Q: What does Stillinger-Weber (force field) give for ordered Zn0.25Hg0.75S (P-43m)?
A: The HgS–ZnS mixing energy (F-43m endmembers as reference) is 12.43 meV per atom.

Task: estimate the PET-OMat-S (machine-learned potential) result for Zn3HgS4 (P-43m).
Answer: HgS–ZnS mixing energy (F-43m endmembers as reference) 17.48 meV per atom

Q: What does GGA-PBEsol give for ZnHgS2 (P-4m2)?
A: The HgS–ZnS mixing energy (F-43m endmembers as reference) is 18.54 meV per atom.